transition-state theory on r²SCAN+rVV10 run on a-Ga2O3, reaction Ga-O + NH3 → Ga-NH2 + H-O of one molecule with one Ga-O bond, scission of a representative 2.01 Å bond, with 6 O around the attacked gallium and 3 Ga around the leaving oxygen, whose other bonds lie 112° and 136° from it (remark: not checked against measurements; a learned potential made the glass; other bonds change too; the search is unsure in glasses with a metal; rough, as the saddle's unstable mode wasn't resolved; a higher saddle may lie on the way; no tunnelling or back reaction) finished: log10(k/s⁻¹) at 400 °C, with the molecule already next to the bond = 6.3, log10(k/s⁻¹) at 900 °C, with the molecule already next to the bond = 9.1
harmonic transition-state theory on rev-vdW-DF2 run on reaction Al(N(CH3)2)2(acac)* → Al(N(CH3)2)2* + acac* on Al-terminated Ni2Al3(10-11), acac: acetylacetonate (remark: this method missed its lab check on barriers; the saddle has no imaginary mode on a rigid slab) finished: log₁₀ of the forward rate constant kf (s⁻¹) at 200 °C = 3.7, log₁₀ of the forward rate constant kf (s⁻¹) at 300 °C = 5.4, log₁₀ of the forward rate constant kf (s⁻¹) at 400 °C = 6.6, log10(k_rev/s⁻¹) at 300 °C, per site at unit coverages = 6.2, reactive sticking coefficient at 300 °C (log10) = 0.0
PBE0-D3(BJ)/SMD//B3LYP-D4 run on reaction of In(OH)2(H2O)-OGa(OH)2(H2O) with H3PO4 in water breaking the In-O bond (cluster model of an In, Ga, Zn or Sn oxide such as IGZO or ITO), extra explicit waters: 3, etchant: 1 M, path: new group binds to the metal first (remark: this method missed its lab check; the change with temperature is unreliable; the metal has fewer neighbors than in many solids, so may react far more easily than its film; the metal may hold too few waters; ωB97M-V's barriers on metals are below measured ones; forms with a further bridge, which can be much lower, were left out) finished: decadic logarithm of the Eyring–Polanyi rate per bond in s⁻¹ at 80 °C with etchant at 1 mol dm⁻³ = 6.1, decadic logarithm of the Eyring–Polanyi rate per bond in s⁻¹ at 160 °C with etchant at 1 mol dm⁻³ = 7.3
HSE06 ΔSCF on r²SCAN geometries run on monoclinic HfO2 [P21/c], interstitial Ta, charge +3, atom: Hf with 7 O at 2.03 to 2.33 Å and 1 Ta at 2.52 Å, 2.5 Å from the defect (remark: such values missed their lab check, which had only other elements; the ground state's spin is unsure; the frozen core may make Hf's shifts 10 to 20% too large; less sure, as charge may have moved towards the hole) finished: Hf 4f binding energy shift with respect to the pristine bulk = -0.85 eV
rev-vdW-DF2 run on clean Si0.5Ge0.5(001) with the 2×1 reconstruction, band of the Si-Si stretch of SiH3 bonded to Si (mixed with the motion of the slab's own bonds; one mode per cell) at the reacting site after the step Si2H6(g) → Si2H5* + H* (at the two atoms of one dimer (bare Si and bare Si)), supercell cross-section 2.5 nm² (remark: the product may have lower forms) finished: harmonic vibrational frequency = 400 cm^-1
ωB97M-V/C-PCM//B3LYP-D4 run on the aqueous cleavage of the Si-O bond of Si(C(CH3)3)(OH)2-OSiH3 (a cluster model of a low-k film or a silane's monolayer) by HF with H3O⁺, 3 further explicit waters, etchant at 1 mol/L, its parts already together, associative path (remark: this method missed its lab check; in ωB97M-V/SMD it lies below a neighboring minimum, so is no barrier from that side) finished: relative Gibbs energy of the third transition state (hydrogen transfer, 25 °C, separated reactants = 0) = 53.6 kJ/mol, Gibbs free energy of the fourth transition state (Si-O bond cleavage) relative to the separated reactants at 25 °C = 47.5 kJ/mol
LAK on r²SCAN geometries run on a-Ga-Zn-O (cation ratio Ga:Zn = 1:1), Ga atom (bonded to 4 O; 3.24 Å from the defect) at an O vacancy (charge +2; the missing O was bonded to 1 Ga and 3 Zn; nearest metals Ga at 2.1 Å, Zn at 2.7 Å, Zn at 2.8 Å, Zn at 2.9 Å and Ga at 3.2 Å) (remark: such values missed their lab check; a learned potential made the glass; includes a lasting rearrangement of the glass) finished: ⁷¹Ga quadrupolar coupling constant C_Q = -8.0 MHz
r²SCAN run on zinc-blende AlAs [F-43m], Ge migration by the interstitial mechanism, path: the lowest for long-range travel, charge +2 (remark: not checked against measurements) finished: Em = 1.60 eV, activation volume for migration (positive when the barrier increases with pressure) = 7.4 Å^3, biaxial strain sensitivity of the activation energy for migration, (001) plane, tension positive = -37 meV/%, lowest (signed) strain coefficient of the migration energy among orientations, under uniaxial tension along [110] = -53 meV/%, highest change in migration barrier per unit tensile strain over all orientations, uniaxial stress along [110] = 17 meV/%
harmonic transition-state theory on RPBE//rev-vdW-DF2 run on the reaction HCOOH* → COOH* + H* on Ir(211) precovered with 1.6 acac per nm², 1.82 nm² cell, acac: acetylacetonate (remark: the layer rearranges into a lower form than its reference; the layer has a lower arrangement that the search missed; counts from the reactant's rearranged layer; the top may be too high, as its layer is in a higher form than the reactant's; the search may have missed a lower arrangement of the layer) finished: log₁₀ of the forward rate constant kf (s⁻¹) at 200 °C = 10.0, log₁₀ of the forward rate constant kf (s⁻¹) at 300 °C = 10.4, log₁₀ of the forward rate constant kf (s⁻¹) at 400 °C = 10.7
rev-vdW-DF2 run on hydroxylated α-cristobalite SiO2(101) (single silanols, 4.9 OH/nm²), band of the O-H stretch of weakly hydrogen-bonded OH bonded to Si (the lower in wavenumber of 2 such; 4 modes per cell) at the reacting site after the step O-MoOCl3* + NH3 → O-MoOCl2(NH2)* + HCl (earlier: MoOCl4 binds at O-H and loses Cl as HCl), supercell cross-section 1.6 nm² (remark: not checked against measurements; the product may have lower forms) finished: IR intensity per cell with the field normal to the surface = 170 km/mol
r²SCAN run on interstitial carbon close to the interface of nitridated SiO2 on the polar faces of 4H-SiC, 2.2 Å into the amorphous SiO2 from interface 2, the C face, (000-1), of 4H-SiC against nitrided SiO2, bonded to 1 O + 1 Si at charge +2, bonded to 1 O + 2 Si at charge -2, Fermi level at the VBM of 4H-SiC, against graphite (remark: one site in one model; includes a wider rearrangement of the stack; not converged with the cell's size; not checked against measurements) finished: E_f (q = +2) = 3.09 eV
DD-PBE0 on HSE06 geometries run on sapphire (Al2O3), (Ge_Al–Zn_Al) defect complex, spin-1/2 center with charge +1 and roughly C1 symmetry finished: net unpaired spin on all aluminum atoms combined = -0.02 electrons, net unpaired spin on all germanium atoms combined = 0.00 electrons, net unpaired spin on all oxygen atoms combined = 0.89 electrons, net unpaired spin on all zinc atoms combined = 0.13 electrons
r²SCAN+rVV10 run on bare Ru(0001), band of the skeletal bend at C bonded to two C and O (mixed with the Cu-O stretch of O bonded to C and Cu; the 4th highest in wavenumber of 4 such; one mode per cell) at the reacting site after the step Cu(acac)2 → Cu(acac)* + acac*, 1.0 nm² cell (remark: such values missed their lab check in r2SCAN+rVV10; the product may have lower forms) finished: harmonic vibrational frequency = 350 cm^-1, harmonic frequency of the deuterated isotopologue (D replacing H) = 326 cm^-1
r²SCAN run on tetragonal (P42/nmc) ZrO2 with Nd on 6.25% of the cation sites and compensating vacancies on 1.56% of the O sites, clamped to the polar phase's (001) plane at 0% biaxial strain, in its own lowest orientation, one quasi-random Zr30Nd2O63 cell (remark: not checked against measurements) finished: smallest of the three pseudocubic lattice parameters = 5.096 angstrom, length of the middle pseudocubic axis = 5.129 angstrom, longest pseudocubic lattice parameter = 5.311 angstrom
RPBE on rescaled r²SCAN geometries run on MoP [P-6m2], isolated 0.65 nm thick (11-20) slab, 4 atomic layers thick, top surface covered by an ordered hydrogen overlayer at 5.6 atoms nm⁻² (remark: functionals differ widely on its moments) finished: density of states at the Fermi energy per conductor atom = 0.641 states/(eV atom)
HSE06 (partly with r²SCAN force constants) + T-matrix and Boltzmann transport run on BN [F-43m], Cl_N, neutral charge state, defect density 1×10²⁰ cm⁻³ (remark: the same calculation in r2SCAN missed its lab check; from a small supercell, whose images affect the defect strongly) finished: mean rate of pure mass-difference scattering of phonons by defects at 3 THz = 0.066 ns⁻¹, mean rate of pure mass-difference scattering of phonons by defects at 4 THz = 0.23 ns⁻¹, mean rate of pure mass-difference scattering of phonons by defects at 6 THz = 1.4 ns⁻¹, mean rate of pure mass-difference scattering of phonons by defects at 8 THz = 6.6 ns⁻¹, mean rate of pure mass-difference scattering of phonons by defects at 12 THz = 94 ns⁻¹, mean rate of pure mass-difference scattering of phonons by defects at 16 THz = 84 ns⁻¹
DLPNO-CCSD(T)/CBS//B3LYP-D4 plus ωB97M-V/SMD solvation run on Si–H bond scission by NH2O⁻(aq) in the SiGe model cluster SiH2(GeH3)–H, associative pathway, 3 additional explicit waters, etchant concentration 1 mol/L (remark: this method missed its lab check; the change with temperature is unreliable) finished: decadic logarithm of the Eyring–Polanyi rate per bond in s⁻¹ at 80 °C with etchant at 1 mol dm⁻³ = -0.6
LDA + Landauer transport run on Co-decorated Σ3(112)/[1-10] STGB in fcc-Rh, substitutional (Rh replaced), solute loading 2.83 atoms per nm² (remark: the same calculation in r2SCAN missed its lab check on pure metals' clean boundaries; the functionals differ widely on the added resistance; what a magnetic solute adds depends strongly on the functional; may not be converged) finished: spin-up areal resistance = 0.819 fΩ m², spin-down specific resistance = 0.845 fΩ m²
B3LYP-D4/C-PCM with no outer waters run on aqueous-phase [Cu(C6H5O3)(H2O)4]+, octahedral, doublet, ligand bound by 1 carbonyl O and 1 phenolic O; ligand, in any protonation state: maltolate finished: highest harmonic vibrational frequency = 3845 cm^-1
LAK on r²SCAN geometries run on a-In-Zn-O (cation ratio In:Zn = 2:1), In atom (bonded to 5 O at 2.09 to 2.18 Å), undefected host, quenched structure no. 5 (remark: such values missed their lab check, which had only other elements; a learned potential made the glass) finished: C_Q(¹¹⁵In) = 154 MHz
r²SCAN on r²SCAN+rVV10 geometries run on bare wurtzite ZnO(10-10) surface, O atom (in C5HF6O2; bonded to C, and to Zn of the surface; one of 2 alike) of reacted hexafluoroacetylacetone (enol) (split into C5HF6O2 (on Zn) and H (on O)), adsorbate coverage of 0.75 per nm² (remark: other products may be lower) finished: ground-state q_Bader(O) = -1.19 e, final-state partial charge on O from Bader analysis, including the charge of the core hole = -0.72 e, extra electrons in the adsorbate's Bader volumes with the core hole relative to the ground state (overestimate of charge transfer) = 0.22, range of initial-state O 1s core-level shifts among like atoms (max − min) = 0.05 eV
HSE run on O interstitial near the m-HfO2(001)/a-SiO2 interface, 5.5 Å into a-SiO2 from interface 1, 1 O neighbours at q = +2, 2 Si neighbours at q = -2, EF = E_VBM(m-HfO2), vs. O2 molecules (remark: one site in one model; not converged with the cell's size; its depth differs with its charge; not checked against measurements) finished: E_f (q = -2) = 5.21 eV
GGA-PBEsol run on Ge at the coincidence interface of Mo(110) with Ta-terminated WC-type TaN(0001), one solute atom per 1.05 nm², matched at 15:14 surface cells, rotated by 0.4°, TaN strained by 1.4% and -0.7% (remark: the same calculation in r2SCAN missed its lab check; an idealized interface, with no sites tried inside the TaN) finished: Δ(2γ_int) per solute atom in the Rice-Wang model, solute on the TaN fracture surface (negative = embrittling) = -0.54 eV
HSE06 (relaxed in HSE06) run on interstitial hydrogen in amorphous indium tin zinc oxide (In:Sn:Zn = 3:1:2), sample mean (remark: a learned potential made the glass; not checked against measurements; the RPA puts such levels lower in energy) finished: +1/-1 charge-state transition level measured downward from the CBM (each charge at its preferred site, non-hydride configurations excluded at -1) = -1.18 eV